Calculated properties

HSE06 predicts that Cd on Ga's site next to S on N's site in wurtzite GaN (space group P63mc) (remark: shallow levels aren't counted) has a most positive stable net charge of 1 e and a minimum stable charge of 0 e.

HSE06 gives the point defect Na_i in α-quartz silica (remark: shallow levels aren't counted) a most positive stable net charge of 1 e.

HSE06 gives the (Cl_Te–As_Te) defect complex in sphalerite-type cadmium telluride (remark: the host may rearrange around As_Te–Cl_Te(+2); shallow levels aren't counted) a most positive stable net charge of 2 e.

HSE06 predicts that the (Sr_Zr–Al_Zr) defect complex in monoclinic zirconium dioxide (space group No. 14) (remark: the host may rearrange around Al_Zr–Sr_Zr(0); shallow levels aren't counted) has a most positive stable net charge of 0 e.

HSE06 predicts that the point defect H_i in cubic boron arsenide (space group No. 216) (remark: shallow levels aren't counted) has a most positive stable net charge of 1 e and a minimum stable charge of -1 e.

HSE06 gives the (Ga_Si–C_Si) defect complex in 4H-silicon carbide (remark: shallow levels aren't counted) a most positive stable net charge of 0 e and a minimum stable charge of -1 e.

HSE06 gives the point defect V_Hf in zircon-type hafnium silicate (remark: the host may rearrange around v_Hf(+2); shallow levels aren't counted) a most positive stable net charge of 2 e.

HSE06 predicts that the (La_Hf–Ba_Hf) defect complex in monoclinic hafnia (remark: the host may rearrange around Ba_Hf–La_Hf(0); shallow levels aren't counted) has a most positive stable net charge of 0 e.

HSE06 gives the (F_i–Pt_Si) defect complex in diamond cubic silicon (space group No. 227) (remark: shallow levels aren't counted) a most positive stable net charge of 1 e and a minimum stable charge of -1 e.

HSE06 predicts that La on Al's site next to Ti on Al's site in alpha-Al2O3 (space group R-3c) (remark: shallow levels aren't counted) has a most positive stable net charge of 3 e and a minimum stable charge of -2 e.

HSE06 predicts that the (Be_B–Be_B) defect complex in h-boron nitride (space group No. 194) (remark: shallow levels aren't counted) has a most positive stable net charge of 1 e and a minimum stable charge of -2 e.

HSE06 predicts that the point defect Ga_Ge in argutite (germania) (remark: shallow levels aren't counted) has a most positive stable net charge of 0 e and a minimum stable charge of -1 e.